Computed values

cubic wolfram (W) (Pm-3n), Zr dissolved by PBEsol on r2SCAN geometries (remark: the same calculation in r2SCAN missed its lab check on differences between solutes) → equilibrium E_a for diffusion via vacancies, from the ground-state site 6.68 eV